According to GGA-PBEsol, a neutral As vacancy (site 1 of 2) in In3PAs2 (space group P21) (24-atom cell, from the pure elements) has a formation enthalpy of 2.31 eV.
According to MACE-MPA-0 (machine-learned potential), neutral interstitial H in BaPd2Al5 (space group Immm) (32-atom cell, from the pure elements) has a formation enthalpy of -0.30 eV.
According to PET-OMat-S (machine-learned potential), a neutral As vacancy (site 2 of 2) in GaAl5As2Sb4 (space group P3m1) (48-atom cell, from the pure elements) has a formation enthalpy of 3.70 eV.
According to PET-OMat-S (machine-learned potential), a neutral Ir vacancy in MnIrCoAl (space group F-43m) (32-atom cell, from the pure elements) has a formation enthalpy of 2.08 eV.